Calculated properties

r2SCAN+rVV10 run on Heusler TiCo₂Sn finished: net magnetization = 0.50 μB/atom; vs experiment: saturation moment per atom 0.482 μB (L2_1)
DFT-PBEsol run on monoclinic MgZnO₂ (Cm), (010) face, 4.9 Å film finished: theoretical energy band gap = 2.14 eV; vs experiment: Mg0.5Zn0.5O (alloy): band gap 4.5 eV (film, metastable solid solution)
HSE06@PBE run on wurtzite ZnSe (P63mc), (10-10) surface, 3.4 Å film finished: theoretical min. direct gap = 3.301 eV; vs experiment: bulk ZnSe (wurtzite, P63mc): band gap 2.8 eV
DFT-PBEsol run on SbVTe3Se, sheet (remark: doubtful) finished: electron work function = 5.00 eV
DFT (r2SCAN) run on trigonal In₂AlP₂Sb (P3̄m1) finished: average DOS within approximately ±0.2 eV of the Fermi level = 0.351 states/eV per atom
hybrid DFT (HSE06) run on w-indium nitride, (101̄0) face, 15.5 Å film finished: theoretical min. direct gap = 0.781 eV; vs experiment: bulk InN (P63mc): band gap 0.7 eV (approximate)
DFT-PBEsol run on triclinic InGa₂Al₃P₆ (P1) finished: unit-cell edge length a = 3.907 angstrom, unit-cell edge length b = 6.767 angstrom, c = 10.35 angstrom, ρ = 3.416 g cm⁻³, average nearest-neighbor distance = 2.371 angstrom, avg. distance from P to its 4 NNs = 2.394 angstrom
rVV10 run on rhombohedral GeBi₂Se₄ (R3m), nanosheet, 1 layer (remark: doubtful: the gap is so narrow that the bands may be crossed or inverted) finished: theoretical energy band gap = 0.03 eV